Sr4SbBr5 (space group C2/m); r²SCAN+D3(BJ)-ATM; mean electronic relative permittivity 3.689; long-wavelength refractive index (mean over directions) 1.921
PdPtF6 (space group No. 148); SG4; density of states within about 0.2 eV of the Fermi level 1.114 states/eV per atom